When hydrogen trapped by the titanium vacancy in hexagonal Ti5Si3 (pentatitanium trisilicide) (P63/mcm, hexagonal) (the lowest of the inequivalent Ti sites, H next to 5 Ti, including the vacancy's formation, H taken from H2 gas, removed Ti referred to the pure element) is calculated with RPBE on rescaled r2SCAN geometries (remark: not checked against measurements; a site further from the vacancy may bind it more), the solution energy (without zero-point energy) is 2.69 eV and the solution energy (with zero-point energy from r2SCAN) is 2.70 eV. When an extra Sn atom in phosphosilicate glass with one P to eight Si (charge +1, Fermi level at mid-gap, mean over cells' lowest sites) is calculated with DD-PBE0 on r2SCAN geometries (remark: not checked against measurements; the glass is a bond-switching model), the solution energy (against a free Sn atom) is -1.54 eV.